Computed values

InGaZnO$_{4}$ (amorphous, quench rate = 3 K/ps), O atom (bonded to 2 Ga and 1 Zn at 1.84 to 1.94 Å), defect-free, quenched sample 2 by HSE06 on r2SCAN geometries (remark: such values missed their lab check; a learned potential made the glass; the sign means little, as η is near 1) => ¹⁷O quadrupolar coupling constant C_Q 4.93 MHz